Ca2Hf2GeCl5 [Immm]
functional: PET-OMat-S (machine-learned potential)
E$_f$: -1.6 eV per atom